First-principles data

formula & space group & case & functional & result \\
\hline
(110) K3NbO2S2 surface & Fmm2 & film thickness 13.7 Å & r²SCAN & ionization potential (IP) 5.5 eV \\
Ta5Cr & Cmmm & neutral Cr vacancy, 24-atom cell, Ta-rich & PET-MAD-S 1.6 (machine-learned potential) & energy of formation 2.5 eV \\
(001) Zr2Nb2C3 surface & C2/m & film thickness 16.0 Å & r²SCAN & mean density of states in a window of roughly ±0.2 eV centred on EF 0.486 states/eV per atom \\
K2NiF4-type C2S & I4/mmm & Ni_{Ca}, 10% Ni-doped & GGA-PBEsol & net magnetic moment of the simulation cell (spin only) 2 μ_B; highest spin moment of any atom 1.536 μ_B \\
Mg3Rh2PdIn3 & P-62m & - & HISS & mean density of states in a window of roughly ±0.4 eV centred on EF 0.329 states/eV per atom \\
(010) ordered Cd0.2Zn0.8Se0.8Te0.2 surface & Imm2 & film thickness 6.2 Å & r²SCAN & ionization potential (IP) 5.2 eV \\
(110) Ni2AgSi surface & P4/mmm & film thickness 3.9 Å & PBEsol+DMFT & maximum long-time d-shell magnetic moment in the paramagnetic phase 0.065 μ_B; instantaneous d-shell moment (maximum over sites) 0.960 μ_B; quasiparticle mass enhancement 1/Z 1.257 \\
alpha-V2O5 & Pmmn & Rh substituting for V, 1 in 8 & PBEsol+DMFT & maximum long-time d-shell magnetic moment in the paramagnetic phase 0.026 μ_B; instantaneous d-shell moment (maximum over sites) 1.295 μ_B \\